GaN in the flat-layer P6_3/mmc-type hexagonal structure (planarity imposed), with Zn on 16.7% and Zr on 16.7% of cation sites, clamped to the wurtzite phase's (0001) plane at +2% biaxial strain, one quasi-random Ga32Zn8Zr8N48 cell; r2SCAN+rVV10 (remark: not checked against measurements); energy relative to the wurtzite film 277.8 meV per formula unit
Cl-terminated Si(100)-(2×1), one Cl per dimer atom, etch step (*Ge)SiCl3 + *Si-Cl → *Ge-*Si + SiCl4(g), where the two that stay were already bonded before the step (SiCl4 leaving, with a neighbour's Cl; once the site has reacted with 2 Cl2; Ge in place of two of the site's Si neighbours), 1.18 nm² cell; r2SCAN+rVV10 (remark: this method missed its lab check on desorption; includes the strain of a crowded layer); reaction energy (to the separated products) -0.81 eV
Zr-O bond breaking by acid hydrolysis (H3O⁺, aqueous) in the Zr(OH)3-OZr(OH)3 cluster model of ZrO2, 2 further explicit waters, etchant at 1 mol/L, hydrolysis; ωB97M-V/C-PCM//B3LYP-D4 (remark: this method missed its lab check; the metal has fewer neighbors than in many solids, so may react far more easily than its film; the metal may hold too few waters; ωB97M-V's barriers on metals are below measured ones; forms with a further bridge, which can be much lower, were left out); Gibbs energy barrier at 25 °C (largest rise from the reactants or any minimum reached first) 59.9 kJ/mol; log10 of the Eyring rate per bond in s⁻¹ (25 °C, 1 mol/L of etchant) 2.3
ferroelectric LiTaO3 (space group R3c), Ba on Ta's site; G0W0 from r2SCAN + r2SCAN relaxation energies (remark: the host's gap is unsure; the carriers probably lie mostly on the host's atoms; not converged with the cell's size; not checked against measurements); transition level above valence band (+3/+1) 1.62 eV
SiO2(101) (α-cristobalite, 4.9 single silanols/nm²), reaction OH* + phenol → OPh* + H2O (surface group's replacement), 1.63 nm² cell; r2SCAN+rVV10; Hirshfeld charge of the reacting H atom (at the transition state) 0.13 e; highest occupied level of the slab (after the step, with any gaseous product gone, relative to vacuum) -6.24 eV; lowest unoccupied level of the slab (after the step, with any gaseous product gone, relative to vacuum) -1.43 eV; change in the cell's outward dipole (after the step, with any gaseous product gone, from the surface before the step) 0.21 e Å
wurtzite AlN (space group P63mc), Ni on Al's site, charge -1, spin 1, about Cs symmetry, nucleus: N with 3 Al at 1.85 Å and 1 Ni at 2.03 Å, 2.03 Å from the atom with the most spin; HSE06; principal ¹⁴N hyperfine value (smallest in size) 5.29 MHz; principal ¹⁴N hyperfine value (middle in size) 5.74 MHz; principal ¹⁴N hyperfine value (largest in size) 11.0 MHz; core-polarization part of the isotropic ¹⁴N hyperfine coupling -1.38 MHz
single S atom on free-standing 1L h-BN with a 5-7-7-5 Stone–Wales defect, the relaxed defect's two sides differ, and one is called the upper; r2SCAN+rVV10 (remark: r2SCAN+rVV10 missed the one such barrier measured; bonds of the sheet break open; new bonds form within the sheet; leaves out a step that changes one of the sheet's bonds; the atom heals the defect); energy relative to the free atom (at the transition state for passing through) -2.14 eV; energy relative to an adatom on the pristine sheet (at the transition state for passing through) -1.39 eV
reaction Ti(N(CH3)2)2Cl2(g) + 3/2 N2H4(g) → TiN(s) + 2 CH3NCH2(g) + 2 HCl(g) + 2 NH3(g); optB88-vdW//rev-vdW-DF2 (remark: this method missed its lab check, putting depositions too far uphill); electronic reaction energy 0.44 eV; reaction free energy with each gas at 1 bar (200 °C) -2.25 eV; reaction free energy with each gas at 1 bar (300 °C) -2.72 eV; reaction free energy with each gas at 1 bar (400 °C) -3.18 eV